Task: estimate the HSE06 on r²SCAN geometries result for the recoil ejection of Ga from the surface of bare GaAs(110) (kick along the outward normal to the Ga atom, which has 3 Ga-As bonds to the surface and lies 0.66 Å below the highest atom, 1.35 nm² cell at 0 K) (remark: not checked against measurements).
Answer: frozen-atom removal energy (to take neutral Ga far away with every atom frozen) 5.75 eV

Q: What does HSE give for an interstitial Au atom in ordered In0.125Al0.875N [Cm] (an ordered alloy)?
A: The distance from the Au atom to its nearest neighbour, N (charge +1) is 1.99 Å and the distance from the Au atom to its nearest neighbour, N (charge -1) is 2.06 Å.

Task: estimate the r²SCAN result for interstitial H in amorphous SnO2 (charge -1, as a hydroxyl whose O is bonded to Sn at 2.05 Å, Sn at 2.25 Å, with the next O 1.97 Å from H) (remark: a learned potential made the glass; this method's wavenumbers just missed their lab check).
Answer: harmonic O-H stretch wavenumber 3407 cm-1, O-H bond length 0.982 Å and Bader charge of H 0.61 e

Task: estimate the HSE06-D3(BJ) on r²SCAN+rVV10 geometries result for one H atom on suspended single-layer 1H-MoS2 with one upper-face S replaced by O (where it lands from below).
Answer: net spin moment 1 μB and calculated gap between the filled and empty levels at Γ (in a periodic sheet of 81 atoms) 1.49 eV

Q: What does rev-vdW-DF2 give for a bilayer of GaSe-type GaInS2 (S-In-Ga-S from the bottom) on HfSe2 in AbC AccA stacking (sites lettered from the bottom, anions in capitals, strained to a common lattice) (remark: not checked against measurements)?
A: The valence band maximum relative to the vacuum above is -5.364 eV and the conduction band minimum relative to the vacuum above is -4.878 eV.

Task: estimate the rev-vdW-DF2 result for SiH4 adsorbed on Si-terminated MnP-type RhSi(011) (axes b < a < c) precovered with 4.4 PF3 per nm² (1.58 nm² cell) (remark: this method missed its lab check on clean surfaces; an adsorbed state may be short-lived; it may split as it lands; it binds differently on the clean surface).
Answer: change in adsorption energy from the clean surface (positive if weaker) 0.17 eV

Task: estimate the HSE06 (relaxed in HSE06) result for interstitial O in non-crystalline In-Ga oxide of metal ratio In:Ga = 1:2 (at a site where it rests at charge 0 as a peroxide ion, with O bonded to Ga at 1.91 Å, Ga at 1.94 Å, and O bonded to Ga at 1.99 Å, Ga at 2.03 Å, Fermi level at the conduction band minimum, against ½O2) (remark: a learned potential made the glass; not checked against measurements, and a related check on crystals missed; one site in one model; includes a lasting rearrangement of the glass).
Answer: formation energy (charge -1) 0.31 eV and formation energy (charge -2) -1.24 eV

Task: estimate the r²SCAN+rVV10 result for antipolar orthorhombic (Pbca) Hf0.5Zr0.5O2 with Ba on 3.12% of the cation sites and compensating vacancies on 1.56% of the O sites (clamped to the polar phase's (001) plane at +3% biaxial strain, in its own lowest orientation, one quasi-random Zr16Hf15BaO63 cell) (remark: not checked against measurements).
Answer: energy relative to the polar Pca21 film -37.6 meV per formula unit

Task: estimate the harmonic transition-state theory on r²SCAN+rVV10//rev-vdW-DF2 result for CH3CH(CH3)OH* dissociating into CH3CH(CH3)O* and H* on Mo (110) precovered with 1.1 methylbenzene per square nanometre (1.75 nm² cell) (remark: the same calculation in rev-vdW-DF2 missed its lab check on clean surfaces' barriers; may be too fast, as any rise to the separated fragments isn't counted).
Answer: log10 of the forward rate constant in s⁻¹ (200 °C) 12.1, log10 of the forward rate constant in s⁻¹ (300 °C) 12.3 and log10 of the forward rate constant in s⁻¹ (400 °C) 12.4

Q: What does PBEsol on HSE06 geometries give for the Hf-F pair (Hf_Y–F_O) in cubic yttrium oxide [Ia-3] (charge -2, spin 1, on the Y site with 6 O at a mean 2.28 Å, about C1 symmetry, nucleus: Y with 6 O at 2.28 to 2.35 Å, 3.75 Å from the atom with the most spin) (remark: hardly checked against measurements for such a metal; the orbital term is left out, and may be large; the isotropic part lacks core polarization)?
A: The isotropic ⁸⁹Y hyperfine coupling a is -22.1 MHz and the axial ⁸⁹Y hyperfine coupling b (A∥ = a + 2b) is -1.02 MHz.

Task: estimate the G0W0@ωB97X-D3(BJ)//ωB97X-D3(BJ) result for gaseous MoOCl(OEt) (name: chloro(ethoxo)oxomolybdenum) (remark: not checked against measurements).
Answer: binding energy of occupied level 19 (counted from the highest, with levels of like energy grouped) 27.8 eV, binding energy of occupied level 20 (counted from the highest, with levels of like energy grouped) 28.3 eV and binding energy of occupied level 21 (counted from the highest, with levels of like energy grouped) 31.0 eV

Q: What does HSE give for the Ga-As pair (Ga_Si–As_Si) in quartz (silica) [P3221] (charge +1, spin 1/2, about C1 symmetry) (remark: HSE06, which gave the structure, may spread the hole too far)?
A: The net spin on all the As atoms is 0.00 electrons, the net spin on all the Ga atoms is -0.01 electrons, the net spin on all the O atoms is 1.02 electrons and the net spin on all the Si atoms is -0.01 electrons.

Q: What does LAK with a full core hole on r²SCAN geometries give for an O atom (neighbours Ga at 1.79 Å (which has 4 O), Zn at 2.05 Å (4 O), In at 2.15 Å (5 O), Zn at 2.39 Å (4 O)) in a-InGaZnO (In:Ga:Zn = 1:1:2) (defect-free, quenched sample 7, 1 eV broadening, energy scale calibrated to ZnO's measured peak) (remark: not checked against measurements; a learned potential made the glass)?
A: The peak cross-section of the O K-edge absorption (1st of 3 peaks) is 0.63 Mb, the peak cross-section of the O K-edge absorption (2nd of 3 peaks) is 0.77 Mb and the peak cross-section of the O K-edge absorption (3rd of 3 peaks) is 0.79 Mb.

Q: What does LC-ωPBE-D3(BJ)/SMD//B3LYP-D4 give for aqueous-phase scission of the scandium–nitrogen bond in Sc(OH)2(H2O)-NHSc(OH)2(H2O) (a molecular model for ScN) by the HF2⁻ ion (3 further explicit waters, etchant at 1 mol/L, a path on which the metal first binds the new group) (remark: this method missed its lab check; the change with temperature is unreliable; the metal has fewer neighbors than in many solids, so may react far more easily than its film; the metal may hold too few waters; ωB97M-V's barriers on metals are below measured ones; forms with a further bridge, which can be much lower, were left out)?
A: The log10 of the Eyring rate per bond in s⁻¹ (80 °C, 1 mol/L of etchant) is 6.0.

Q: What does LAK ΔSCF on r²SCAN geometries give for an In atom (neighbours O at 2.01, 2.07, 2.13, 2.15 and 2.30 Å; nearest metal Ga at 3.03 Å; 2.38 Å from the defect) at an O vacancy (charge +2; the missing O was bonded to 3 In and 1 Ga; nearest metals In at 2.4 Å, In at 2.5 Å, Ga at 2.7 Å, In at 2.7 Å and Ga at 3.2 Å) in amorphous In-Ga-O with In:Ga = 1:1 (remark: not checked against measurements; a learned potential made the glass; the structure isn't a minimum in HSE06; without the cell's charged background, about 0.2 eV higher per unit of positive charge)?
A: The core-level In 3d binding-energy shift (relative to its element's mean in the defect-free film) is 0.18 eV.

Task: estimate the DD-r²SCAN result for Hg at the Ti position in rutile titanium dioxide [P42/mnm] (net spin 1 μB at charge +1 and 0 μB at charge 0) (remark: one charge is never the lowest (negative U); depends on the cell's size; the host also self-traps holes; from an extrapolated curve; such barriers missed their lab check, and real ones can be far lower).
Answer: classical capture barrier from the configuration-coordinate curves (hole capture at charge 0) 0.00 eV

Q: What does PBEsol on HSE06 geometries give for an interstitial Ru atom in wurtzite gallium nitride (charge +1, spin 1/2, about Cs symmetry, nucleus: Ru with 6 N at 2.21 to 2.50 Å and 6 Ga at 2.28 to 2.69 Å, part of the defect and with the most spin) (remark: this charge is never the stable one)?
A: The net spin on the atom (in its Voronoi cell) is 0.622 electrons.

Task: estimate the HSE06 on r²SCAN geometries result for a Ga atom (bonded to 4 O; 3.04 Å from the defect) at an O vacancy with one H 3.2 Å away (charge -1; as H on metal; the missing O was bonded to 3 In and 1 Ga; the metals nearest to the vacant site are Zn at 1.4 Å, In at 1.8 Å, In at 2.3 Å, Ga at 3.0 Å and Ga at 3.5 Å) in low-density a-InGaZnO4 model with ρ = 5.53 g·cm⁻³ (remark: such values missed their lab check; a learned potential made the glass; metals trap two of the electrons, and in HSE06 such forms are almost never as stable as charge +1; includes a lasting rearrangement of the glass).
Answer: quadrupole coupling C_Q of ⁷¹Ga -7.2 MHz

Task: estimate the transition-state theory with Eckart tunneling on ωB97M-V//ωB97X-D3(BJ) result for the homogeneous gas-phase ligand exchange Sb(N(CH3)2)3 + SiH2Cl2 → Sb(N(CH3)2)2Cl + SiH2ClN(CH3)2 (remark: not checked against measurements; part of the path wasn't followed, so the barrier may be higher; a lower saddle may exist; overstated, as the saddle lies below the reactants).
Answer: log10 of the rate constant in cm³ molecule⁻¹ s⁻¹ (100 °C, high-pressure limit) -18.2, log10 of the rate constant in cm³ molecule⁻¹ s⁻¹ (200 °C, high-pressure limit) -17.8, log10 of the rate constant in cm³ molecule⁻¹ s⁻¹ (300 °C, high-pressure limit) -17.5 and log10 of the rate constant in cm³ molecule⁻¹ s⁻¹ (400 °C, high-pressure limit) -17.3

Task: estimate the PBEsol ΔSCF on r²SCAN+rVV10 geometries result for a C atom (in a molecule with no bond to the surface; bonded to 3 H and Si; one of 6 alike) of intact adsorbed SiMe3(NHSiMe3) on amorphous Si3N4 with NH2 and NH surface densities of 4.3 and 4.3 nm⁻², respectively (coverage 0.86 per nm²) (remark: not checked against measurements; one small patch, and a learned potential made the glass; the surface is metastable, as it has a lower form).
Answer: core-level C 1s binding-energy shift (relative to C bonded to 3 H and Si in gaseous SiMe3(NHSiMe3)) -1.36 eV

Q: What does r²SCAN give for Pt at the In position in zinc-blende indium phosphide (net spin 3 μB at charge 0 and 2 μB at charge -1) (remark: the spin is unsure; such values missed their lab check)?
A: The relaxation energy (charge 0, from the geometry of charge -1) is 0.17 eV, the Huang Rhys factor (charge 0, from the geometry of charge -1) is 13, the effective phonon energy (charge 0, along the 0/-1 configuration coordinate) is 11 meV, the relaxation energy (charge -1, from the geometry of charge 0) is 0.16 eV, the Huang Rhys factor (charge -1, from the geometry of charge 0) is 13 and the effective phonon energy (charge -1, along the 0/-1 configuration coordinate) is 11 meV.

Task: estimate the r²SCAN result for in-plane migration of the O interstitial along the Σ3 (111)[1-10] symmetric tilt boundary of CsCl-structure RhAl (remark: not checked against measurements).
Answer: migration barrier in the easiest direction minus the bulk's, plus the segregation energy -1.17 eV

Q: What does r²SCAN give for Mg on the Si sublattice at the C-terminated core of the Frank partial dislocation of vacancy character in SiC (silicon carbide) [P63mc] (4H polytype, Burgers vector 1/4[0001], line along ⟨11-20⟩, fault plane (0001), lowest core structure found, one defect per 12.3 Å of line)?
A: The distance from Mg to its nearest atom (at the core, charge -1) is 2.06 Å, the Löwdin charge of Mg (at the core, charge -1) is 1.59 e, the Hirshfeld moment of Mg (at the core, charge -1) is 0.01 μB, the distance of its best site from the core's centre (charge -1) is 0.8 Å and the excess Voronoi volume of its best site in the clean core (charge -1) is -1.9 %.

Q: What does GGA-PBEsol give for Mo diffusion along the Σ11 symmetric tilt grain boundary of fcc Rh with boundary plane (113) and tilt axis [1-10] (remark: the same calculation in r2SCAN missed its lab check)?
A: The activation energy including any defect formation (along [1-10]) is 2.72 eV, the activation energy including any defect formation (along [33-2]) is 3.72 eV, the activation energy in the easiest direction minus the bulk's is -1.51 eV and the activation energy in the easiest direction minus the bulk's, plus the segregation energy is -1.52 eV.